DFT results

| Compound | Space group | Theory | Cell volume per atom [Å³ per atom] |
|---|---|---|---|
| TlCs4Cl5 | I4, #79 | DFT-LDA | 36.9 |